Computed values

* polar orthorhombic ZrO$_{2}$ (space group 29) with cation-site La at 6.25% and compensating O vacancies on 1.56% of the O sublattice, (111) film, 0% biaxial strain, Zr$_{30}$La$_{2}$O$_{63}$ SQS cell, homogeneous polarization switching via the tetragonal phase: r2SCAN+rVV10 mean anion displacement between the two polarization states, relative to the cations 0.510 Å, average effective charge carried by an anion during switching -1.97 e
* amorphous Ga-Zn oxide (Ga:Zn = 2:1), O atom (bonded to 2 Ga and 1 Zn; 3.24 Å from the defect) at an O vacancy with two H 3.4 and 5.8 Å away (charge +2; as one H on metal and a hydroxyl; the missing O was bonded to 2 Ga and 1 Zn; the metals nearest to the vacant site are Ga at 1.7 Å, Ga at 2.0 Å, Zn at 2.2 Å, Ga at 3.3 Å and Zn at 3.4 Å): HSE06 on r2SCAN geometries (remark: such values missed their lab check; a learned potential made the glass; includes a lasting rearrangement of the glass) ¹⁷O NMR quadrupolar coupling parameter C_Q 6.04 MHz
* bare (100)-oriented TiC surface, ordered monolayer of the thiol C10H5F17S (R-SH → RS* + ½ H2, R = 1H,1H,2H,2H-perfluorodecyl), 3.06 molecules/nm², 2 per cell: r2SCAN+rVV10 on rev-vdW-DF2 geometries (remark: this kind of calculation missed its lab check; such changes were mostly too negative) ΔΦ -0.20 eV
* Si(100)-(2×1) with one NH$_{2}$ and one H on each dimer (NH$_{2}$ all on the same side of the row) and adsorbed NO, adsorbed as the whole molecule, 0.85 per square nanometre: r2SCAN+rVV10 (remark: at best metastable, as a reacted form is lower in r2SCAN+rVV10) total Bader charge summed over the adsorbate atoms, net of nuclear charge -0.09 e, adsorbate-induced shift of the vacuum level 0.15 eV, absolute Hirshfeld spin moment of the adsorbate 0.97 μB
* otherwise clean GaP(110), reaction AsH2* + H* → AsH* + H2(g) (elimination from an adsorbed fragment; the group's H leaves with the other site's H) at two bonded surface atoms (Ga-AsH2 and P-H), 1.25 nm² cell: rev-vdW-DF2//r2SCAN+rVV10 (remark: not checked against measurements; a lower path may exist) energy barrier 1.66 eV, E(TS) − E(adsorbed products) 1.12 eV
* gaseous Hf(OMe)4(CO), name: carbonyltetramethoxohafnium: G0W0@ωB97X-D3(BJ)//ωB97X-D3(BJ) (remark: not checked against measurements) ionization energy of occupied level 13, counted from the highest, degenerate levels grouped 29.8 eV, ionization energy of occupied level 14, counted from the highest, degenerate levels grouped 36.0 eV
* NbB2 (P6/mmm), Ag on B's site: r2SCAN partial charge on silver from Bader analysis -0.93 e, atomic magnetic moment of silver 0 μB, relaxation volume ΔV$_{rel}$ 15.4 Å^3, closest Ag-B contact 2.04 Å, closest Ag-Nb contact 2.62 Å
* α-alumina (No. 167), Hf-vacancy pair (Hf$_\text{Al}$–V$_\text{Al}$), charge +2, spin 2, about C1 symmetry, nucleus: O with 4 Al at 1.89 to 2.04 Å, 5.11 Å from the atom with the most spin: HSE06 (remark: the ground state is unsure) isotropic hyperfine parameter a for ¹⁷O -9.33 MHz, anisotropic part b of the ¹⁷O hyperfine interaction (A∥ = a$_{iso}$ + 2b) -9.83 MHz, quadrupolar coupling constant χ of oxygen-17 -2.12 MHz, η 0.53, integrated spin magnetization in the atom's Voronoi volume 0.229 electrons, local s-channel spin population (PAW-sphere projection) 0.006 electrons